According to r²SCAN, AlAu₄Mg₂Sc (R3̄m) has a formation enthalpy of -0.6 eV per atom.